First-principles data

(111) cleavage through a layer of substitutional Sb on Al sites in Al (space group #225) (3.63 Sb atoms/nm² (1 per 4 primitive surface cells), charge-neutral supercell, cleaved between atomic layers 2.30 Å apart) was studied in r2SCAN+rVV10 on r2SCAN geometries (remark: not checked against measurements), where its Griffith work of fracture after relaxation (both fracture surfaces together) equals 1.368 J/m2.

Within PBEsol, (110) cleavage through a layer of substitutional Pd on Fe sites in Fe (space group #229) (4.55 Pd atoms/nm² (1 per 4 primitive surface cells), charge-neutral supercell, cleaved between atomic layers 1.97 Å apart) (remark: not checked against measurements) is found to have a Griffith work of fracture after relaxation (both fracture surfaces together) of 5.10 J/m2.

Within RPBE on rescaled r2SCAN geometries, cleavage along the (110) plane of Al3 Nb1 (space group #139) (D022 structure, cut between atomic planes 1.35 Å apart, with Al outermost on one side and Nb and Al on the other) (remark: not checked against measurements; may be of another magnetic state) is found to have a relaxed work of separation W_sep in the 1×1 surface cell (both surfaces combined) of 3.32 J/m2, a rigid W_sep (both faces together, unrelaxed) of 3.91 J/m2 and an ideal cleavage strength (rigid separation, estimated at the opening where the r2SCAN stress peaks) of 27.9 GPa.

Within r2SCAN, brittle cleavage on a (111) plane containing an interstitial hydrogen layer in Cu (space group #225) (H coverage of the plane 18.09 atoms nm⁻² or 1 per primitive 1×1 cell, no net cell charge, cleavage through a 2.06 Å interlayer gap) (remark: not checked against measurements) is found to have a Griffith work of fracture after relaxation (both fracture surfaces together) of 1.301 J/m2.